Computed values

Task: estimate the r2SCAN result for a Cu substitutional on Ni in AlNi in Pm-3m (CsCl structure, 108-atom host supercell).
Answer: QTAIM atomic charge q(Cu) -1.44 e, shortest copper-aluminum distance 2.51 angstrom, off-center displacement of Cu 0.00 angstrom, Cu coordination number (CN) 8, relaxation volume ΔV_rel 1.8 Å3 and average principal value of the force-dipole tensor 2.0 eV

Q: What does r2SCAN (VASP) give for interstitial Cu at the intrinsic stacking fault on (111) in AlSb in F-43m (charge +1)?
A: The Q_Bader(Cu), lowest-energy fault site is -0.1 e, the distance from Cu to its nearest Al neighbour at the most energetically favourable site in the fault is 2.616 angstrom, the net atomic charge of Cu from Bader analysis, far from the fault is -0.1 e and the d_min(Cu–Al) far from the fault is 2.623 angstrom.

Task: estimate the r2SCAN on r2SCAN+rVV10 geometries result for a surface Cu atom (bonded to 9 Cu, and to C of the adsorbate; 0.1 Å above the adsorbate-free surface's top heavy atom; one of 5 alike) beside the adsorbed product of the step ZnEt* → Zn* + Et* (earlier: ZnEt2 dissociates at its bond to Et) on clean Cu(111) (adsorption density 1.14 nm⁻²) (remark: the product may have lower forms).
Answer: ground-state partial charge on Cu from Bader analysis 0.11 e, net Bader charge of the core-ionized copper atom, core-hole charge included 0.61 e and range of initial-state Cu 2p3/2 core-level shifts among like atoms (max − min) 0.17 eV

Q: What does r2SCAN give for a Cu substitutional on Si in NiSi2 in Fm-3m?
A: The QTAIM atomic charge q(Cu) is 0.08 e, the magnetic moment on the Cu atom is 0 Bohr magnetons, the relaxation volume ΔV_rel is -5.3 Å3, the shortest copper-nickel distance is 2.46 angstrom and the shortest copper-silicon distance is 2.60 angstrom.

Q: What does r2SCAN on r2SCAN+rVV10 geometries give for a surface Cu atom (bonded to O, and to O of the adsorbate; 0.6 Å below the adsorbate-free surface's top heavy atom) beside intact adsorbed iPrOH on clean (111)-oriented Cu2O surface (adsorption density 0.81 nm⁻²) (remark: another termination may be more stable; the surface is metastable, as it has a lower form; includes a rearrangement of the slab)?
A: The ground-state partial charge on Cu from Bader analysis is 0.56 e and the net Bader charge of the core-ionized copper atom, core-hole charge included is 1.14 e.

Task: estimate the r2SCAN result for Cu on Ir's site in IrSi in Pnma.
Answer: QTAIM atomic charge q(Cu) 0.10 e, magnetic moment on the Cu atom 0 Bohr magnetons, relaxation volume ΔV_rel -1.0 Å3, shortest copper-silicon distance 2.43 angstrom and shortest copper-iridium distance 2.70 angstrom

Task: estimate the r2SCAN result for Cu migration by the interstitial mechanism in NbSi2 in P6222.
Answer: QTAIM charge of Cu in the ground-state configuration -1.61 e, μ(Cu) in the lowest-energy state 0 Bohr magnetons, defect relaxation volume in the ground state 16.3 Å3, closest Cu-Si contact in the lowest-energy structure 2.12 angstrom and closest Cu-Nb contact in the lowest-energy structure 2.68 angstrom

Task: estimate the r2SCAN on r2SCAN+rVV10 geometries result for a Cu atom (in C5H7CuO2; bonded to 2 O, and to 3 Rh of the surface) of the adsorbed product of the step Cu(acac)2 → Cu(acac)* + acac* on clean Rh(111) (adsorption density 1.01 nm⁻²) (remark: the product may have lower forms).
Answer: ground-state partial charge on Cu from Bader analysis 0.58 e, net Bader charge of the core-ionized copper atom, core-hole charge included 1.00 e and increase in the adsorbate's Bader electron population with the core hole (an overestimate of the charge transfer) 0.70

Q: What does r2SCAN give for Cu diffusing by the vacancy mechanism in Al3Nb in I4/mmm (substitutional on the Al site, paired with V_Al)?
A: The QTAIM charge of Cu in the ground-state configuration is -1.00 e, the μ(Cu) in the lowest-energy state is 0 Bohr magnetons, the defect relaxation volume in the ground state is -4.5 Å3, the closest Cu-Al contact in the lowest-energy structure is 2.63 angstrom and the closest Cu-Nb contact in the lowest-energy structure is 2.91 angstrom.